Computed values

We ran RPBE on MgZnCl₄ (Cmmm) and found that its hole mass (harmonic mean over directions) is 1.820 m_e.
When Pd4BC (I422) is calculated with DFT (PBEsol), the density is 10.72 g/cm³, the mean distance to the nearest neighbour is 2.304 Å, the lattice constant a is 5.306 Å, the lattice constant c is 4.935 Å and the mean distance from the Pd site to its 4 nearest neighbours is 2.304 Å.
We ran DFT (LDA) on SnSi2O6 (C222) (remark: doubtful) and found that its hole mass (harmonic mean over directions) is 1.929 m_e.
In experiments on BaCO3 (witherite, Pnma), the formation enthalpy is -1216.3 kJ/mol (298 K). We ran PBE+D4 on BaCO3 (R32) (remark: doubtful: it includes the strain energy of another functional's geometry) and found that its formation energy is -2.25 eV per atom.
When Mn₂CuSi₄ (Cmcm) is calculated with DFT (PBE), the volume is 12.0 Å³ per atom.
When ZrI₄ (P4̄3m) (biaxial ε∥ = +2%, (001) plane) is calculated with rev-vdW-DF2 (remark: doubtful), the strain normal to the (001) plane is -1.378 %.
We ran DFT (PBEsol) on Mn₃PdN (P4̄m2) and found that its magnetic moment is 0.00 μB per atom.
We ran PET-OMAD-S (machine-learned potential) on Sc7InN8 (Cmmm) and found that its lowest optical phonon at the zone centre (negative if imaginary) is 120.9 cm⁻¹.
When CaTaSbO6 (F-43m) is calculated with DFT (PBEsol), the volume is 13.4 Å³ per atom.
We ran DFT (PBE) on C₃Si (P3m1) and found that its density is 3.267 g/cm³, its mean distance to the nearest neighbour is 1.658 Å, its lattice constant a is 2.826 Å, its lattice constant c is 14.14 Å and its mean distance from the C site to its 4 nearest neighbours is 1.722 Å.
When Ca₃PbF₈ (Cmmm) is calculated with PET-MAD-S 1.6 (machine-learned potential), the formation energy is -3.83 eV per atom.
When SnPtS₄ (P2/m) (biaxial ε∥ = -1.5%, (001) plane) is calculated with MACE-MPA-0+D3(BJ) (machine-learned potential), the volume is 20.0 Å³ per atom.
We ran DFT (PBE) on InGaAlAs₃ (Cm) (in the unit cell of InGaAlP₃) and found that its computed band gap is 1.17 eV.
We ran MACE-MPA-0 (machine-learned potential) on CaCu5-type YNi₅ (biaxial ε∥ = +2%, (0001) plane) and found that its energy relative to the unstrained cell is 9.154 meV/atom and its mean in-plane stress, positive in tension is 5.125 GPa.
We ran DFT (LDA) on D022 VAl₃ (I4/mmm) (+3.6% equibiaxial strain in (001), other strain components zero) and found that its computed band gap is 0.00 eV.
We ran GFN1-xTB (tight binding) on GeSi₇ (I4̄2m) and found that its elastic constant C13 is 59.87 GPa, its elastic constant C33 is 125.7 GPa, its elastic constant C44 is 55.26 GPa, its Poisson's ratio (Hill average) is 0.268, its Vickers hardness (empirical estimate) is 6.793 GPa and its longitudinal speed of sound in a polycrystal is 7.520 km/s.
We ran GFN1-xTB (tight binding) on WMoS₄ (P6̄m2) (pressure: 6 GPa) and found that its volume is 16.0 Å³ per atom.
When RuRh (R3̄m) is calculated with DFT (PBE), the volume is 13.9 Å³ per atom.
As measured, unstrained BN (hexagonal (α-BN), P63/mmc) has a band gap of 6.0 eV (approximate). When w-BN (P63mc) (-1.2% biaxial strain in the (0001) plane) is calculated with GW (G0W0@PBE), the computed band gap is 6.64 eV.
We ran MACE-MPA-0 (machine-learned potential) on tetragonal Be₁₂Ti and found that its volume is 8.5 Å³ per atom.
When Ce2YLuO6 (Pm) is calculated with DFT (PBE), the formation energy is -3.41 eV per atom.
When HfSi₃C₂Ge₂ (Pmm2) is calculated with PET-MAD-S 1.6 (machine-learned potential), the volume is 16.0 Å³ per atom.
We ran rev-vdW-DF2 on CuMnSeTe (Fmm2) (remark: not the ground state) and found that its magnetic moment is 0.01 μB per atom.
Measurements on HGaO2 (orthorhombic, Pnma) find a density of 5.23 g/cm³ (298 K). When beta-HGaO2 (Pmn21) is calculated with DFT (r2SCAN), the lattice constant a is 2.958 Å, the lattice constant b is 4.346 Å, the lattice constant c is 4.905 Å, the density is 5.411 g/cm³ and the mean distance to the nearest neighbour is 1.381 Å.